Computed values

formula & space group & system & method & remark & result & experiment \\
\hline
V2Ru3Ir3 & P-6m2 & - & DFT (PBEsol) & - & K$_{0}$ 332 GPa & - \\
monoclinic BrClH$_{2}$K$_{4}$ & P2/m & at 6 GPa & WC & without LO-TO splitting & maximum zone-center phonon frequency (no LO-TO splitting) 828 1/cm & - \\
trigonal CTaZr & P31m & - & HSE06 hybrid DFT & - & V/N 15.1 Å^3/atom & - \\
MgS & F-43m & - & r2SCAN+D4 & - & mean high-frequency relative permittivity 3.765; static refractive index n(0) averaged over directions 1.940; n$_{e}$ − n$_{o}$ 0.000 & MgS (Fm-3m): refractive index = 2.268 (at 589 nm, 298 K); MgS (rock salt, Fm-3m): electronic permittivity = 5.1 \\
triclinic Al$_{2}$O$_{11}$Ti$_{4}$ & P-1 & - & rVV10 & - & density 2.953 g/cm³; mean NN distance 1.809 Å; unit cell dimension a 5.399 Å; unit cell dimension b 5.591 Å; cell parameter along the c axis 9.022 Å; average distance from the Ti site to its 4 nearest neighbors 1.841 Å & - \\
MgAgIn & F-43m & - & r2SCAN meta-GGA & - & N(E) within ~0.2 eV of E$_{F}$ 0.389 states/eV per atom; avg. Fermi velocity v$_{F}$ 11.35 10⁵ m/s; shear modulus (VRH average) 17.06 GPa; Young's modulus (Voigt–Reuss–Hill average) 46.66 GPa; elastic stiffness coefficient c$_{11}$ 79.10 GPa; elastic stiffness coefficient c$_{12}$ 48.32 GPa & - \\
rhombohedral zinc hexafluorostannate (ZnSnF$_{6}$) & R-3 & - & r2SCAN meta-GGA & - & lowest optical phonon frequency at Γ (imaginary shown as negative) 121.6 1/cm & - \\
Cu3Si & Cmmm & - & BEEF-vdW & - & formation energy from the elements 0.03 eV per atom & Cu3Si (phase not stated): formation enthalpy = -13.6 kJ/mol \\
Mg2Bi2S4BrCl & Cm & - & MACE-MPA-0 (machine-learned potential) & - & lowest optical phonon frequency at Γ (imaginary shown as negative) 41.52 1/cm & - \\
rhombohedral CdGa$_{4}$P$_{4}$Se & R3m & - & PET-OMat-S+D3(BJ) (machine-learned potential) & - & V/N 21.6 Å^3/atom & - \\
AuAsS2 & Pm & - & r2SCAN+D3(BJ) & - & m$_{e}$* 0.30 m_e & - \\
rhombohedral N$_{6}$NbTi$_{2}$V$_{3}$ & R3 & - & PET-OMat-S (machine-learned potential) & - & elastic stiffness coefficient c$_{44}$ 185.2 GPa; Poisson's ratio (Voigt–Reuss–Hill average) 0.249; longitudinal wave velocity of the polycrystalline aggregate 9.080 km/s; aggregate shear-wave velocity V$_{S}$ 5.252 km/s; Θ$_{D}$ (elastic) 816.4 K & - \\
hexagonal InNV$_{2}$ & P6$_{3}$/mmc & - & r2SCAN meta-GGA & - & N(E) within ~0.2 eV of E$_{F}$ 0.745 states/eV per atom & - \\
tetragonal FePd$_{3}$Zn$_{2}$ & P4/mmm & on the lattice of Pd3FeCu2 & HSE06 hybrid DFT & doubtful: the run may have ended in a false, metastable or unconverged electronic or spin state & lowest optical phonon frequency at Γ (imaginary shown as negative) 84.81 1/cm & - \\
trigonal GeInS$_{3}$ & P-31m & - & r2SCAN+rVV10 & - & harmonic average of the effective mass of holes over crystal directions 0.547 m_e & - \\
tetragonal ordered In$_{0.2}$Ga$_{0.8}$P & I-4m2 & - & GFN1-xTB (tight binding) & - & V/N 23.0 Å^3/atom & - \\